Computed values

B diffusion along the Σ5 (001) twist GB in fcc Rh by PBEsol (remark: the same calculation in r2SCAN missed its lab check; may depend on the cell's width) => E_m(B_i) along [-130] 1.47 eV
monoclinic ZrO2 (P21/c), Co on Zr's site, charge +1, spin 2, about C1 symmetry, nucleus: Co with 6 O at 1.73 to 2.19 Å, part of the defect and with the most spin by PBEsol on HSE06 geometries (remark: a lower, rearranged state exists; the ground state is unsure; another electronic state than HSE06's) => Voronoi spin population of the atom 2.246 electrons